* Sn8IF31 (space group P4mm): optB86b-vdW V/N 16.2 Å³ per atom
* ScAl6 (space group Cmmm, No. 65): r2SCAN magnetization M 0.00 μ_B/atom
* BaCaO2 (space group R-3m): r2SCAN density ρ 5.03 g/cm^3, decomposition energy ΔEd (compound minus competing phases) 100 meV per atom, cohesive energy Ec 5.34 eV/atom
* NaLuTiO4 (space group P-42_1m, No. 113): HSE06 calculated band gap 4.19 eV
* AuTe2I (space group P2_1/c, No. 14): HSE06 calculated band gap 1.58 eV
* LiGaSnS4 (space group I-4, No. 82): r2SCAN+rVV10 ΔEf -0.86 eV/atom
* CsMgPt5P2 (space group P4/mmm, No. 123): r2SCAN+rVV10 density ρ 11.53 g/cm^3, decomposition energy ΔEd (compound minus competing phases) -45 meV per atom, cohesive energy Ec 5.20 eV/atom, density of states at the Fermi level 0.34 per eV per atom
* Si: silicon with 3 As added and 2 Si removed, in charge state +2, structure e81804: our DFT code (PBEsol) energy change from the start -0.38 eV
* BaSc2Cu3 (space group I4/mmm), (001) surface: r2SCAN work function φ 2.49 eV
* TlInCl6 (space group P312, No. 149): HSE06 calculated band gap 3.56 eV
* CHA-SiO2 (0 CF2 bridges): our DFT code (PBE-D3) bulk modulus K 55.6 GPa, DC dielectric constant 2.90, H2O binding strength 27.0 kJ mol⁻¹
* HgZn2F6 (space group P-31m, No. 162): r2SCAN+rVV10 (remark: or more) CB to CB+1 separation ΔE at the CBM k-point 5.00 eV, minimum energy separation to the next conduction band for states near the CBM 5.00 eV
* ReTeSe (space group P-1, No. 2): r2SCAN+rVV10 magnetization M 0.00 μ_B/atom
* Al-doped Ge (10^19.8 cm⁻³) grown at 900 °C: VASP (PBEsol with hybrid band edges) (remark: in holes, at the solubility limit) log10 of the doping limit per cubic centimeter 20.46
* SnS with Na impurities at 10^20.02 cm⁻³, grown at 600 °C under conditions corresponding to 0.9 on a scale from anion-poor (0) to anion-rich (1): HSE (33% exact exchange) defect energies in mass action (remark: in holes, at the solubility limit) log10 of the doping limit per cubic centimeter 20.05
* HfO2: polar orthorhombic HfO2 with 1 N, 1 Zr and 3 H added, and 1 Hf and 1 O removed, in charge state +2, structure dd5d5b: our DFT code (PBEsol) energy change from the start -0.03 eV
* HfVP (space group I4/mmm, No. 139): r2SCAN density ρ 9.61 g/cm^3, decomposition energy ΔEd (compound minus competing phases) 32 meV per atom, cohesive energy Ec 5.95 eV/atom, density of states at the Fermi level 0.54 per eV per atom
* YSnI (space group Pmmn, No. 59): r2SCAN+rVV10 ΔEf -0.90 eV/atom
* Ru2TiSi(110) slab (space group Fm-3m, No. 225): r2SCAN γ_surf 2.70 J m⁻²
* titanyl bromide(001) slab (space group C2, No. 5): r2SCAN+rVV10 γ_surf 0.13 J m⁻²
* chalcostibite copper antimony disulfide(010) slab: PBE γ_surf 0.21 J m⁻²
* SnO, doped with 10^20.1 cm⁻³ K, grown at 400 °C with anion share 1 and 10^−2.5 bar of hydrogen, annealed at 275 °C: VASP (PBEsol with hybrid band edges) (remark: hydrogen from H2 or its compound with the anion, whichever gives it the lower chemical potential; in holes, at the solubility limit) log10 of the doping limit per cubic centimeter 17.16
* KSc2F7 (space group Cmmm): r2SCAN ΔEf -4.06 eV/atom
* Ba12Ni7(12-32) slab (space group R-3m, No. 166): r2SCAN work function φ 2.31 eV